| Crystal | Space group | Method | Electron band mass [mₑ] |
|---|---|---|---|
| Ba2MgPoO6 | Fm-3m | DFT (r2SCAN) | 0.30 |